Calculated properties

[r²SCAN] α-Al₂O₃, Cl–O complex (Cl_O–Oᵢ), in the q = +1 charge state (remark: such values missed their lab check, which had only other elements): initial-state chemical shift of the aluminum 2p binding energy for one atom 3.5 Å from the centre of the defect, referenced to the perfect lattice = 0.60 eV
[r²SCAN] wurtzite AlN in P63mc, Ge on Al's site next to interstitial H, charge 0 (remark: such values missed their lab check, which had only other elements): initial-state chemical shift of the aluminum 2p binding energy for one atom 4.6 Å from the centre of the defect, referenced to the perfect lattice = -0.14 eV